Calculated properties

formula & symmetry & method & calculated lowest direct bandgap [eV] \\
\hline
monoclinic Ge5SnN8 & Pm, No. 6 & HSE06 & 2.715 \\